First-principles data

InGaZnO4 in a low-density amorphous state at 5.53 g/cm³, O atom (bonded to 1 In and 2 Ga at 1.86 to 2.13 Å), no defects, quench #4 by r2SCAN meta-GGA (remark: such values missed their lab check; a learned potential made the glass) → nuclear quadrupole coupling constant C_Q of ¹⁷O 6.36 MHz, ηQ 0.25